zinc-blende gallium arsenide, Pd-on-Ga substitution | DFT-HSE06 | nearest-neighbor Pd-As distance (charge state +1) 2.39 angstrom | Pd dopant offset from the lattice site at q = +1 0.21 angstrom | nearest-neighbor Pd-As distance (charge state 0) 2.42 angstrom | Pd dopant offset from the lattice site at q = 0 0.10 angstrom | nearest-neighbor Pd-As distance (charge state -1) 2.39 angstrom | Pd dopant offset from the lattice site at q = -1 0.01 angstrom
zinc-blende AlAs (F-43m), Pd on Al's site | DFT-HSE06 | nearest-neighbor Pd-As distance (charge state +1) 2.42 angstrom | Pd dopant offset from the lattice site at q = +1 0.23 angstrom | nearest-neighbor Pd-As distance (charge state 0) 2.45 angstrom | Pd dopant offset from the lattice site at q = 0 0.12 angstrom | nearest-neighbor Pd-As distance (charge state -1) 2.44 angstrom | Pd dopant offset from the lattice site at q = -1 0.18 angstrom